Fm$\bar{3}$m SnTe (110) with a Pnma YF$_3$ (010) overlayer
functional: r2SCAN+rVV10
work of separation: 0.388 J m-2
smallest cross-interface atomic separation: 2.76 angstrom
interface dipole: 0.180 eV

NiAl (110) on rock salt-type VN (110)
functional: r2SCAN+rVV10
work of separation: 3.13 J m-2
work of adhesion (capped at twice the metal surface energy): 3.13 J m-2
equilibrium contact angle: 55.5 deg
interface spacing: 1.94 angstrom